{"formula": "InGaZnO₄ in the amorphous phase", "case": "In atom (bonded to 6 O; to 5 O without the defect; 3.97 Å from the defect) at interstitial H (charge +1; as a hydroxyl; nearest metals In at 2.3 Å, Ga at 2.4 Å, In at 2.5 Å, Ga at 2.6 Å and Ga at 2.9 Å)", "xc": "r2SCAN meta-GGA", "remark": "not checked against measurements; a learned potential made the glass; without the cell's charged background, about 0.2 eV higher per unit of positive charge; with the core hole its sign may differ", "ΔE_B(In 1s, initial state) with respect to the pristine-film In average [eV]": -0.06, "defect-induced initial-state shift in the In 1s binding energy of the same atom [eV]": 0.03}